DFT results

[r2SCAN+U] tetragonal FeCoCaF6 (P42nm): average on-site harmonic force constant for calcium = 170 N/m, average on-site harmonic force constant for cobalt = 197 N/m, average on-site harmonic force constant for iron = 178 N/m, average on-site harmonic force constant for fluorine = 100 N/m
[r2SCAN+rVV10] orthorhombic Ga5As3Se3 (Pmm2): average on-site harmonic force constant for gallium = 158 N/m, average on-site harmonic force constant for arsenic = 192 N/m, average on-site harmonic force constant for selenium = 126 N/m
[r²SCAN] trigonal Yb2O2S (P-3m1): average on-site harmonic force constant for ytterbium = 204 N/m, average on-site harmonic force constant for oxygen = 165 N/m, average on-site harmonic force constant for sulfur = 114 N/m
[r2SCAN+rVV10] triclinic In2SiS3 (P-1): average on-site harmonic force constant for indium = 28 N/m, average on-site harmonic force constant for silicon = 300 N/m, average on-site harmonic force constant for sulfur = 134 N/m
[r²SCAN] orthorhombic In3Ir (Pnma): average on-site harmonic force constant for iridium = 156 N/m, average on-site harmonic force constant for indium = 98 N/m
[r²SCAN] Sc4BiS2 (Cmcm): average on-site harmonic force constant for scandium = 112 N/m, average on-site harmonic force constant for bismuth = 113 N/m, average on-site harmonic force constant for sulfur = 168 N/m
[r2SCAN+rVV10] CaAl2Si2-type Mg2BaAs2: average on-site harmonic force constant for barium = 70 N/m, average on-site harmonic force constant for magnesium = 81 N/m, average on-site harmonic force constant for arsenic = 102 N/m
[r2SCAN+rVV10] cubic SnSe2 (Fd-3m): average on-site harmonic force constant for tin = 146 N/m, average on-site harmonic force constant for selenium = 103 N/m
[r²SCAN] Cu2MnSnSe2S2 (C2): average on-site harmonic force constant for copper = 59 N/m, average on-site harmonic force constant for manganese = 99 N/m, average on-site harmonic force constant for tin = 185 N/m, average on-site harmonic force constant for selenium = 125 N/m, average on-site harmonic force constant for sulfur = 136 N/m
[r2SCAN+rVV10] Mg2SiSe4 (I-42m): average on-site harmonic force constant for magnesium = 96 N/m, average on-site harmonic force constant for silicon = 258 N/m, average on-site harmonic force constant for selenium = 132 N/m
[r²SCAN] rhombohedral Sr2NBr (R-3m): average on-site harmonic force constant for strontium = 96 N/m, average on-site harmonic force constant for nitrogen = 85 N/m, average on-site harmonic force constant for bromine = 46 N/m
[r²SCAN] Ba2PbO3 (P-1): average on-site harmonic force constant for barium = 98 N/m, average on-site harmonic force constant for lead = 215 N/m, average on-site harmonic force constant for oxygen = 101 N/m
[r2SCAN+rVV10] Mg2CdTe3 (Cc): average on-site harmonic force constant for magnesium = 81 N/m, average on-site harmonic force constant for cadmium = 76 N/m, average on-site harmonic force constant for tellurium = 98 N/m
[r²SCAN] rhombohedral AlIn2ScO6 (R3): average on-site harmonic force constant for scandium = 265 N/m, average on-site harmonic force constant for indium = 269 N/m, average on-site harmonic force constant for aluminum = 262 N/m, average on-site harmonic force constant for oxygen = 209 N/m
[r2SCAN+U] Cs2KVF6 (R-3m): average on-site harmonic force constant for cesium = 33 N/m, average on-site harmonic force constant for potassium = 62 N/m, average on-site harmonic force constant for vanadium = 406 N/m, average on-site harmonic force constant for fluorine = 85 N/m
[r²SCAN] low-cristobalite GaPO4: average on-site harmonic force constant for gallium = 400 N/m, average on-site harmonic force constant for phosphorus = 1044 N/m, average on-site harmonic force constant for oxygen = 386 N/m